Calculated properties

Crystal; Functional; q_Bader(ads) [e]; Work function change upon adsorption at one adsorbate per 1.24 nm² [eV]; Highest harmonic vibrational frequency of the adsorbate [cm-1]
NH₂ on Si-terminated tetragonal WSi₂(112); rev-vdW-DF2; -0.74; -0.34; 3561